At the DFT (r2SCAN) level, Te-substituted BP (F-43m, 1.56% Te occupancy on the P site, 6.7×10²⁰ cm⁻³) (neutral dopants in a periodic supercell, undoped r2SCAN lattice parameters, without SOC) (remark: not checked against measurements) shows a valence-band shift ΔE_v relative to the undoped crystal, aligned at the host cores of -0.025 eV, a spectral weight retained by the valence band edge of 99 %, a percentage contribution of tellurium to the valence band maximum (VBM) of 1.0 %, a doping-induced conduction band edge shift (aligned at the host cores) of -0.059 eV, a CBM spectral weight of 98 % and a Te contribution to the conduction band minimum of 3.3 %.